DFT results

When polar orthorhombic Hf₀.₅Zr₀.₅O₂ (space group 29) with cation-site Sr at 3.12% and compensating O vacancies on 1.56% of the O sublattice ((111) film at -3% biaxial strain, one quasi-random Zr16Hf15SrO63 cell) is calculated with r2SCAN+rVV10, the mean Born effective charge of Sr is 2.67 e, the mean Born effective charge of Hf is 5.22 e, the mean Born effective charge of Zr is 5.30 e and the mean Born effective charge of O is -2.63 e.

We ran r2SCAN+rVV10 on monoclinic Sr:HfO₂ (space group P21/c) with 6.25% Sr on the cation sublattice, 3.12% compensating vacancies on the O sublattice and sequential dopant filling of adjacent cation layers perpendicular to the polar phase's c axis (stress-free, Hf30Sr2O62 cell) and found that its mean Born effective charge of Sr is 2.70 e, its mean Born effective charge of Hf is 5.07 e and its mean Born effective charge of O is -2.54 e.

When strontium-doped tetragonal ZrO₂ (space group P42/nmc) with Sr on 3.12% of its cation sites and compensating vacancies on 1.56% of its O sites (clamped to the polar phase's (001) plane at +1% biaxial strain, in its own lowest orientation, one quasi-random Zr31SrO63 cell) is calculated with r2SCAN+rVV10 (remark: the tetragonal cell is distorted, and is tetragonal only on average), the mean Born effective charge of Sr is 2.64 e, the mean Born effective charge of Zr is 5.35 e and the mean Born effective charge of O is -2.68 e.

When polar orthorhombic ZrO₂ (space group 29) with cation-site Sr at 6.25% and compensating O vacancies on 3.12% of the O sublattice ((001) film at -2% biaxial strain, one quasi-random Zr30Sr2O62 cell) is calculated with r2SCAN+rVV10, the mean Born effective charge of Sr is 2.66 e, the mean Born effective charge of Zr is 5.32 e and the mean Born effective charge of O is -2.66 e.